* BaPdAlSi2 (space group I-4m2, tetragonal), constrained to the CaPdAlSi2 lattice: HSE06 mean density of states in a window of roughly ±0.2 eV centred on E_F 0.204 states/eV per atom
* Zr2TaNbGe2 (space group Immm, orthorhombic), under biaxial strain of -1.5% in the (001) plane: PBEsol mean density of states in a window of roughly ±0.2 eV centred on E_F 0.448 states/eV per atom, strain energy E_s 9.027 meV/atom, avg. in-plane stress (+ = tension) -5.512 GPa
* ZrMoRu (space group I4mm, tetragonal): HSE06 mean density of states in a window of roughly ±0.2 eV centred on E_F 0.510 states/eV per atom, average Fermi velocity 4.657 10⁵ m/s
* Nb5Mo3 (space group P4/mmm, tetragonal), at 3 GPa: r2SCAN mean density of states in a window of roughly ±0.2 eV centred on E_F 0.737 states/eV per atom
* Cu2SiSe3 (space group Imm2): optB88-vdW mean density of states in a window of roughly ±0.2 eV centred on E_F 0.125 states/eV per atom
* 1T-TiSe2 (space group P-3m1), -2.4% uniaxial strain along [1-100]: rVV10 mean density of states in a window of roughly ±0.2 eV centred on E_F 0.332 states/eV per atom, average Fermi velocity 3.541 10⁵ m/s, strain energy E_s 4.159 meV/atom, uniaxial stress (tension positive) -2.368 GPa
* SiGe4C (space group P3m1, trigonal), [1-100] axis strained uniaxially by +2.25%: PBEsol mean density of states in a window of roughly ±0.2 eV centred on E_F 0.091 states/eV per atom, strain energy E_s 3.732 meV/atom, uniaxial stress (tension positive) 2.835 GPa
* Au4Al (space group C2/m, monoclinic), constrained to the Zn4Al lattice: r2SCAN mean density of states in a window of roughly ±0.2 eV centred on E_F 0.241 states/eV per atom
* TaTiSiC3 (space group P3m1, trigonal): HISS mean density of states in a window of roughly ±0.2 eV centred on E_F 0.238 states/eV per atom
* Cu2VS4 (space group P-42m, tetragonal), under biaxial strain of +2.4% in the (001) plane: mBEEF mean density of states in a window of roughly ±0.2 eV centred on E_F 0.792 states/eV per atom
* ruthenium (Ru): AM05 mean density of states in a window of roughly ±0.2 eV centred on E_F 0.766 states/eV per atom, average Fermi velocity 6.743 10⁵ m/s
* RuIrGe2 (space group Pmc21, orthorhombic): r2SCAN+rVV10 mean density of states in a window of roughly ±0.2 eV centred on E_F 0.332 states/eV per atom
* HfCoGe2 (space group P4/nmm), +3% biaxial strain in the (110) plane: r2SCAN mean density of states in a window of roughly ±0.2 eV centred on E_F 0.439 states/eV per atom, strain energy E_s 25.18 meV/atom, avg. in-plane stress (+ = tension) 8.131 GPa
* ScAlIn (space group F-43m): PBEsol mean density of states in a window of roughly ±0.2 eV centred on E_F 0.669 states/eV per atom, average Fermi velocity 4.234 10⁵ m/s, G_VRH 36.93 GPa, isotropic Young's modulus in the Voigt–Reuss–Hill (VRH) scheme 93.24 GPa, elastic constant C11 109.9 GPa, elastic constant C12 43.12 GPa
* TaW2Mo (space group Immm, orthorhombic): LDA mean density of states in a window of roughly ±0.2 eV centred on E_F 0.397 states/eV per atom, average Fermi velocity 8.011 10⁵ m/s
* Ca2IrGaN (space group P4/mmm, tetragonal): HSE12+SOC mean density of states in a window of roughly ±0.2 eV centred on E_F 0.388 states/eV per atom
* In2AlP2As (space group P-3m1, trigonal): HSE06 mean density of states in a window of roughly ±0.2 eV centred on E_F 0.294 states/eV per atom
* Cs2Fe4Se3S (space group Amm2, orthorhombic): GAM mean density of states in a window of roughly ±0.2 eV centred on E_F 0.440 states/eV per atom
* In2Ga3AsBi4 (space group R3m, rhombohedral): vdW-DF-cx mean density of states in a window of roughly ±0.2 eV centred on E_F 0.171 states/eV per atom
* Zr3NbAg2 (space group P4/mmm, tetragonal), constrained to the Zr3NbPd2 lattice: LDA mean density of states in a window of roughly ±0.2 eV centred on E_F 1.075 states/eV per atom
* SbGa3N2As2 (space group P3m1, trigonal): HISS (remark: doubtful: this method may have relaxed the cell to another structure than the given one) mean density of states in a window of roughly ±0.2 eV centred on E_F 0.158 states/eV per atom
* VNbW2C2 (space group Pm, monoclinic), constrained to the TaNbW2C2 lattice: PBEsol mean density of states in a window of roughly ±0.2 eV centred on E_F 0.453 states/eV per atom, Drude ħω_p (rms average over x, y and z) 4.919 eV, bulk resistivity × MFP, directional mean 10.94 10⁻¹⁶ Ω m²
* LiMoOsAl (space group F-43m, cubic), under biaxial strain of +2.4% in the (001) plane: PBEsol mean density of states in a window of roughly ±0.2 eV centred on E_F 0.131 states/eV per atom, strain energy E_s 12.89 meV/atom, avg. in-plane stress (+ = tension) 6.272 GPa
* MgAuGa (space group F-43m, cubic): LDA mean density of states in a window of roughly ±0.2 eV centred on E_F 0.378 states/eV per atom, average Fermi velocity 10.43 10⁵ m/s